First-principles data

DFT-LDA predicts that ordered Sn0.25Ge1.75Pb (P3m1) (remark: doubtful: it includes the strain energy of another functional's geometry) has a formation energy of 0.3 eV/atom. SevenNet-l3i5 (machine-learned potential) gives Hg2SeTe (P3m1) a volume of 34 Å³/atom.